Computed values

Q: What does DFT-PBEsol give for monoclinic Al2Au8Y (C2/m, monoclinic)?
A: The volume per atom is 17.7 Å^3/atom.

Task: estimate the r2SCAN+D3(BJ) result for a two-dimensional crystal of rhombohedral Li2SeI6 (R-3, rhombohedral) (1-layer).
Answer: enthalpy of formation -0.78 eV atom⁻¹

Q: What does hybrid DFT (HSE06) give for neutral Cu_Ga in tetragonal SnGaCuSe4 (I-4, tetragonal) (cell size N_atoms = 35)?
A: The theoretical largest energy gap near the Fermi level is 1.151 eV and the theoretical HOMO-LUMO gap is 0.000 eV.
Experiment gives undoped SnGaCuSe4 (tetragonal) a band gap of 1.42 eV.

Task: estimate the DFT (r2SCAN) result for Zr3Ir2RhAl3 (P31m).
Answer: lattice parameter along the a axis 7.068 Å and cell length c 3.593 Å

Q: What does EAM (force field) give for tetragonal Pt2FeTi (I4/mmm, tetragonal)?
A: The volume per atom is 14.4 Å^3/atom.

Q: What does PBEsol+SOC give for trigonal In2Pd4Ti3(10-10) (P-3m1, trigonal) (t_film = 7.7 Å) (remark: doubtful)?
A: The E_vac − EF is 4.31 eV.

Task: estimate the DFT (r2SCAN) result for tetragonal AlPdMg5 (P4/mmm, tetragonal).
Answer: density of states within about 0.4 eV of the Fermi energy 0.330 states/eV per atom

Q: What does DFT (r2SCAN) give for Ru_Ti in L12 Pt3Ti (Pm-3m, cubic) (1/8 substitution)?
A: The lattice parameter along the a axis is 3.923 Å, the ⟨dNN⟩ (dopant site, 12-fold coordination) is 2.800 Å and the change in cell volume per atom is 0.188 %.